First-principles data

Crystal & Symmetry & Method & Remark & Te-site bond length averaged over the 3 nearest neighbours [Å] \\
\hline
PbTe$_{2}$O$_{5}$ & P2$_{1}$/c & PBEsol & - & 1.925 \\
Fe$_{3}$TeO$_{6}$ & R3 & r2SCAN & doubtful: two programs disagree under PBEsol & 2.085 \\
SnGe7Te8 & Cm & rVV10 & - & 2.921 \\